DFT results

crystal	space group	case	method	calculated Kane parameter E_p for the transition across the lowest direct bandgap [eV]
ordered Cs0.625Na0.375Br	Pmmm	gap: G0W0, wavelength: 589, thickness: 500	r2SCAN+rVV10	0.49
CsPH2	P21/m	gap: G0W0, wavelength: 589, thickness: 500	r2SCAN	0.26
SrCuSF	P4/nmm	gap: HSE06, wavelength: 589, thickness: 500	r2SCAN+rVV10	1.52
RhOF	P4_2/m	gap: HSE06, wavelength: 589, thickness: 500	r2SCAN	0.00
LuMoO4(OH)	P2_1/c	gap: HSE06, wavelength: 589, thickness: 500	r2SCAN	0.00
Lu2CdSe4	Fd-3m	gap: HSE06, wavelength: 589, thickness: 500	r2SCAN+rVV10	1.79
K2FeAuF6	Fm-3m	gap: HSE06, wavelength: 589, thickness: 500	r2SCAN+U	0.00
Cs2NaMoF6	Fm-3m	gap: HSE06, wavelength: 589, thickness: 500	r2SCAN	0.00
Cs2BaBr4	I-42d	gap: HSE06, wavelength: 589, thickness: 500	r2SCAN+rVV10	2.28
BaSi6ON8	Pnnm	gap: G0W0, wavelength: 589, thickness: 500	r2SCAN	0.53